We ran DFT (r2SCAN) on GaInAu2Sr [I-4m2] and found that its C11 is 85.8 GPa, its C12 is 54.0 GPa, its C13 is 66.1 GPa, its C33 is 99.1 GPa, its C44 is 25.6 GPa and its C66 is 19.6 GPa.

We ran DFT (r2SCAN) on barium hexafluoropalladate(IV) [R-3] (remark: elastically unstable) and found that its C15 is 11.3 GPa.

We ran r²SCAN shifted to the HSE06 gap+SOC on TlK5F6 [C2/m] and found that its direct absorption edge (α = 1 μm⁻¹) is 5.74 eV, its calculated energy difference ΔE (absorption onset minus band gap) is 0.04 eV, its direct absorption edge (α = 10 μm⁻¹) is 5.74 eV, its direct contribution to the absorption coefficient at 589 nm is 0.00 per μm and its maximum theoretical PV efficiency for a 0.5-micrometer-thick absorber (direct absorption only) is 0.0 %.

We ran DFT (r2SCAN) on Zr2MgSc2 [P-3m1] and found that its wavelength of the dip in R(λ) is 600 nm and its reflectivity at the dip is 56 %.

When Ag4SbSe4 [C2/m] is calculated with r²SCAN+rVV10 (remark: metallic, and in good metals electrons carry most of the heat), the Pugh ratio (K/G) is 1.56, the longitudinal sound velocity v_L is 2.39 km s⁻¹, the shear sound velocity is 1.40 km s⁻¹, the average sound velocity is 1.56 km s⁻¹, the Debye temperature T_D is 165 K and the κ_min is 0.37 W/mK.

We ran r²SCAN+U shifted to the HSE06 gap on MnWO3F2 [Cmcm] and found that its static index of refraction (electronic only) is 1.89, its optical dielectric constant is 3.59, its n(589 nm) is 1.94, its birefringence Δn at long wavelengths is 0.086, its birefringence at a wavelength of 589 nm is 0.097 and its V-number is 26.

We ran DFT (r2SCAN) on Al3Ho [R-3m] and found that its Ho 5d partial density of states at the Fermi level per eV per Ho atom is 0.39 and its Al 3p partial density of states at the Fermi level per eV per Al atom is 0.19.

When C24H28B2CaN16O2 [P-1] is calculated with r²SCAN+rVV10, the calculated minimum direct band gap is 4.66 eV.

When Pt2AuZn4 [Cmmm] is calculated with DFT (r2SCAN), the average QTAIM atomic volume of Pt is 20.0 Å³, the average QTAIM atomic volume of Au is 20.9 Å³ and the average QTAIM atomic volume of Zn is 12.4 Å³.

We ran r²SCAN+U on VLi2Rb3F9 [C2/m] and found that its average QTAIM charge of Rb is 0.91 e, its average QTAIM charge of Li is 0.92 e, its average QTAIM charge of V is 2.42 e and its average QTAIM charge of F is -0.78 e.

We ran hybrid DFT (HSE06) on Mn2Cs3Br8 [R-3m] and found that its calculated band gap E_g is 0.0 eV.

We ran DFT (r2SCAN) on K3Sc2NpS6 [C2/m] and found that its absolute local spin moment on Np including SOC is 3.43 μ_B.

We ran DFT (r2SCAN) on IrRhNiFe [Pmm2] and found that its calculated band gap E_g is 0.0 eV.

We ran DFT (r2SCAN) on Li4Ag4Au [I4/mmm] and found that its Ag 4d PDOS per atom integrated over occupied states is 9.9, its centre of gravity of the occupied Ag 4d states with respect to the Fermi energy is -4.93 eV, its Au 5d PDOS per atom integrated over occupied states is 9.8 and its centre of gravity of the occupied Au 5d states with respect to the Fermi energy is -4.57 eV.

We ran hybrid DFT (HSE06) on ordered KI0.25Br0.75 [Cmmm] and found that its calculated band gap E_g is 5.1 eV.

We ran r²SCAN+rVV10 on Sn2InNaBr8 [P2/m] and found that its average QTAIM atomic volume of Na is 9.6 Å³, its average QTAIM atomic volume of In is 15.4 Å³, its average QTAIM atomic volume of Sn is 23.6 Å³ and its average QTAIM atomic volume of Br is 38.6 Å³.

We ran DFT (r2SCAN) on Zr4HfSc2 [R3m] and found that its Sc 3d PDOS per atom integrated over occupied states is 1.8, its centre of gravity of the occupied Sc 3d states with respect to the Fermi energy is -0.95 eV, its Hf 5d PDOS per atom integrated over occupied states is 3.0, its centre of gravity of the occupied Hf 5d states with respect to the Fermi energy is -1.62 eV, its Zr 4d PDOS per atom integrated over occupied states is 3.1 and its centre of gravity of the occupied Zr 4d states with respect to the Fermi energy is -1.33 eV.

When KBa3IrO6 [R-3c] is calculated with r²SCAN shifted to the HSE06 gap, the static index of refraction (electronic only) is 2.26, the optical dielectric constant is 5.10, the n(589 nm) is 1.76, the birefringence Δn at long wavelengths is 0.188, the birefringence at a wavelength of 589 nm is 0.354 and the direct absorption edge (α = 1 μm⁻¹) is 1.60 eV.

When La4Ni2N [C2/m] is calculated with DFT (r2SCAN), the C44 is 17.1 GPa, the C55 is 25.7 GPa, the C66 is 14.3 GPa, the C15 is -4.0 GPa, the C25 is -9.5 GPa and the C35 is 2.3 GPa.

We ran DFT (r2SCAN) on Mo6W5Sc [Immm] and found that its lightness in the CIE L*a*b* color space is 79, its CIELAB a* is 2, its CIELAB b* is 1 and its chroma (C*_ab) is 2.

When Al2Zn9Ba3 [Immm] is calculated with DFT (r2SCAN), the bulk modulus K is 39 GPa.

We ran DFT (r2SCAN) on Cu2C5NH4SCl [Pc] and found that its shear modulus μ is 10.4 GPa, its modulus of elasticity in tension is 27.6 GPa, its Poisson's ratio ν is 0.33, its density ρ is 2.61 g/cm^3, its bulk modulus of elasticity is 22.8 GPa and its universal anisotropy is 3.5.

We ran DFT (r2SCAN) on SnHf4C2Te [P-6m2] and found that its atomic volume is 17 A^3/atom.

We ran hybrid DFT (HSE06) on Ba2LaInSe4 [P2/m] and found that its calculated minimum direct band gap is 1.19 eV and its calculated band gap with SOC is 0.51 eV.

We ran hybrid DFT (HSE06) on RhPdLi2F8 [Cmmm] and found that its size of the largest magnetic moment inside any palladium atomic sphere is 0.66 μ_B.

We ran r²SCAN+rVV10 on TaFeTe2 [P2_1/c] and found that its ω_p is 1.07 eV, its root-mean-square Fermi velocity is 2.36 ×10⁵ m/s, its figure of merit ρ_0λ is 109 ×10⁻¹⁶ Ω m², its smallest intraband plasma frequency is 0.73 eV, its largest principal value of ω_p is 1.39 eV and its ρ × λ (best axis) is 64.2 ×10⁻¹⁶ Ω m².

When IrRh2V [Amm2] is calculated with DFT (r2SCAN), the V 3d PDOS per atom integrated over occupied states is 3.8, the centre of gravity of the occupied V 3d states with respect to the Fermi energy is -2.31 eV, the Rh 4d PDOS per atom integrated over occupied states is 8.2, the centre of gravity of the occupied Rh 4d states with respect to the Fermi energy is -3.32 eV, the Ir 5d PDOS per atom integrated over occupied states is 7.8 and the centre of gravity of the occupied Ir 5d states with respect to the Fermi energy is -3.67 eV.

We ran DFT (r2SCAN) on Ti2Ni2Sb [P4/mbm] and found that its average QTAIM charge of Ti is 1.38 e, its average QTAIM charge of Ni is -1.07 e and its average QTAIM charge of Sb is -0.62 e.

When Sn2Na2Ge2O7 [P-3] is calculated with DFT (r2SCAN), the band gap pressure coefficient is -74.4 meV/GPa, the calculated V(dE_g/dV) is 3.79 eV, the calculated change in the smallest direct energy gap per unit volumetric strain is 1.41 eV and the bulk modulus of elasticity is 50.9 GPa.

We ran r²SCAN+U+rVV10 on C12H24Ca2CoN6O24 [P-1] and found that its effective mass of electrons at an angle of 8° to the crystallographic a axis is 20 m_e.

We ran DFT (r2SCAN) on ordered Hf0.75Zr0.25Pt [Pm] and found that its volume-normalised absorption cross-section of a small spherical particle in water over 400–700 nm is 14 μm²/μm³ and its volume-normalised absorption cross-section of a small spherical particle in water over 700–1350 nm is 5.8 μm²/μm³.

When Y8As4PS3 [R-3m] is calculated with DFT (r2SCAN), the C11 is 164 GPa, the C12 is 43.2 GPa, the C13 is 57.6 GPa, the C33 is 147 GPa, the C44 is 75.6 GPa and the C14 is -20.1 GPa.